Simulation summary

YAg2 (I4/mmm), at the lattice parameters of ScAg2 by GGA-PBE => electronic density of states near the Fermi level (within about 0.2 eV) 0.390 states/eV per atom, Fermi-surface average of vF 5.907 10⁵ m/s
Ca2BiTaO6 (P4/mmm), at the lattice parameters of Sr2BiTaO6 by GGA-PBE => electronic density of states near the Fermi level (within about 0.2 eV) 0.090 states/eV per atom
MgCuPCl (Pmm2), uniaxial [100] strain of +1.5%, laterally clamped by GGA-PBEsol => electronic density of states near the Fermi level (within about 0.2 eV) 0.271 states/eV per atom, Fermi-surface average of vF 4.646 10⁵ m/s
Sn3Si5 (P3m1) by GGA-PBE => electronic density of states near the Fermi level (within about 0.2 eV) 0.208 states/eV per atom
PtRuGeSi (Pmc21) by GGA-PBE (remark: doubtful) => electronic density of states near the Fermi level (within about 0.2 eV) 0.115 states/eV per atom
InSe (Fm-3m), at the lattice parameters of InTe by r2SCAN+D3(BJ)-ATM+SOC => electronic density of states near the Fermi level (within about 0.2 eV) 0.588 states/eV per atom, elastic stiffness constant C11 2.03 GPa, elastic stiffness constant C12 31.11 GPa, elastic stiffness constant C44 17.93 GPa
Fe2Pt3 (R-3m), under biaxial strain of -1.5% in the (0001) plane by optB88-vdW => electronic density of states near the Fermi level (within about 0.2 eV) 1.085 states/eV per atom, near-EF spin polarization -28.74 %, highest spin magnetic moment among all atomic sites 2.774 μB
δ2-MoN by LDA => electronic density of states near the Fermi level (within about 0.2 eV) 0.492 states/eV per atom, Fermi-surface average of vF 6.777 10⁵ m/s